1. A-type Y₂O₃ (space group P-3m1), temperature: 600: DFT (r2SCAN) four-phonon scattering fraction for heat-carrying modes at 600 K from the Boltzmann transport equation with r2SCAN 20 %, mean free path above which phonons carry half of the heat at 600 K (Boltzmann transport, r²SCAN) 4.6 nm